Simulation summary

1. ZrGeSi4N8 (space group Pm, no. 6): LDA (remark: doubtful: it includes the strain energy of another functional's geometry) energy of mixing from GeSi2N4 and ZrSi2N4 in the Pm structure 29.03 meV/atom